| crystal | symmetry | method | result |
|---|---|---|---|
| HfScB₄ | P6/mmm, #191 | r²SCAN | average DOS within approximately ±0.2 eV of the Fermi level 0.209 states/eV per atom; Drude ħω_p (rms average over x, y and z) 5.530 eV; Drude plasma frequency for light polarized in the basal plane 5.550 eV; c-axis unscreened plasma energy 5.489 eV; directionally averaged resistivity–mean free path product 12.03 10⁻¹⁶ Ω m²; in-plane ρ0 × λ (⊥ c) 11.68 10⁻¹⁶ Ω m² |
| ScTa3Zr2 | P-62m | r²SCAN | average DOS within approximately ±0.2 eV of the Fermi level 1.237 states/eV per atom |
| Si₂TiS₃Se₃ | P3m1, #156 | optPBE-vdW | average DOS within approximately ±0.2 eV of the Fermi level 0.103 states/eV per atom |
| Ta₂VB₄ | Immm, #71 | r²SCAN+SOC | average DOS within approximately ±0.2 eV of the Fermi level 0.339 states/eV per atom |